BaPd2Au3 (P6/mmm, #191) was studied in r2SCAN meta-GGA, where its magnetic moment per atom equals 0.0 μB per atom. Within HSE06 hybrid DFT, Zn3Ni36FeO40 (P-1, #2) (remark: the magnetic order is undecided) is found to have a magnetic moment per atom of 0.1 μB per atom. α-Zr (P63/mmc) was studied in DFT (PBEsol), where its magnetic moment per atom equals 0.0 μB per atom. CuZn2(AsO4)2 (P-1, #2) was studied in HSE06 hybrid DFT (remark: the magnetic order is undecided), where its magnetic moment per atom equals 0.0 μB per atom. MnGe2 (I4/mcm, #140) was studied in r2SCAN meta-GGA, where its magnetic moment per atom equals 0.0 μB per atom. Y2InN (Cmcm, #63) was studied in r2SCAN meta-GGA (remark: the magnetic order is undecided), where its magnetic moment per atom equals 0.2 μB per atom. Ti5Sb (Cmmm) was studied in r2SCAN meta-GGA, where its magnetic moment per atom equals 0.0 μB per atom. Within r2SCAN meta-GGA, Hf15NbC8N8 (P1) is found to have a magnetic moment per atom of 0.0 μB per atom. Within r2SCAN+U, La11V12O36 (P1, #1) is found to have a magnetic moment per atom of 0.0 μB per atom. NiNb4Se8 (P6_3/mmc, #194) was studied in r2SCAN meta-GGA, where its magnetic moment per atom equals 0.1 μB per atom. Within rev-vdW-DF2, niobium subcarbide (P-3m1, #164) is found to have a magnetic moment per atom of 0.0 μB per atom. Within r2SCAN+rVV10, SnTa3S6 (P6_3/mcm, #193) is found to have a magnetic moment per atom of 0.0 μB per atom. Mg2InTaO6 (R3) was studied in HSE06 hybrid DFT, where its magnetic moment per atom equals 0.0 μB per atom. Within r2SCAN meta-GGA, Y3GaO (Pnma, #62) is found to have a magnetic moment per atom of 0.4 μB per atom. Ba4Cu (Cmce) was studied in vdW-DF3-opt2, where its magnetic moment per atom equals 0.0 μB per atom. Sb2O2(SeO4) (C2/c, #15) was studied in HSE06 hybrid DFT, where its magnetic moment per atom equals 0.0 μB per atom. Within rev-vdW-DF2, InSb7(PO4)8 (Cm) is found to have a magnetic moment per atom of 0.0 μB per atom. Within r2SCAN meta-GGA, ZnGaPS (Pmn2_1, #31) is found to have a magnetic moment per atom of 0.0 μB per atom. pseudobrookite ferric titanate was studied in HSE06 hybrid DFT, where its magnetic moment per atom equals 0.0 μB per atom. Within HSE06 hybrid DFT, CaMg14CrO16 (Pmmm, #47) (remark: the magnetic order is undecided) is found to have a magnetic moment per atom of 0.1 μB per atom. Ba2InNbO6 (Fm-3m) was studied in r2SCAN+rVV10, where its magnetic moment per atom equals 0.0 μB per atom. PdAg24Sn7 (Imm2, #44) was studied in r2SCAN meta-GGA, where its magnetic moment per atom equals 0.0 μB per atom. Sr16BiSc15O40 (Cm, #8) was studied in r2SCAN meta-GGA, where its magnetic moment per atom equals 0.0 μB per atom. Cu2GeTeS2 (Cc) was studied in HSE06 hybrid DFT, where its magnetic moment per atom equals 0.0 μB per atom. Within r2SCAN meta-GGA, Ti4GaB2 (Cmcm) is found to have a magnetic moment per atom of 0.0 μB per atom. Within r2SCAN meta-GGA, NiGaF6 (R-3, #148) is found to have a magnetic moment per atom of 0.0 μB per atom. Within r2SCAN+rVV10, BaIrAs2 (Cmcm) is found to have a magnetic moment per atom of 0.0 μB per atom. Within r2SCAN+D4, arsenic(III) oxide (P2_1, #4) is found to have a magnetic moment per atom of 0.0 μB per atom. Within r2SCAN+rVV10, Mg2Au3 (I4/mmm, #139) is found to have a magnetic moment per atom of 0.0 μB per atom. Within r2SCAN meta-GGA, Pd3Se2 (R32, #155) is found to have a magnetic moment per atom of 0.0 μB per atom. Ti2NbC3 (Pnma, #62) was studied in r2SCAN meta-GGA, where its magnetic moment per atom equals 0.0 μB per atom. Within r2SCAN meta-GGA, perovskite yttrium orthoferrite is found to have a magnetic moment per atom of 0.0 μB per atom.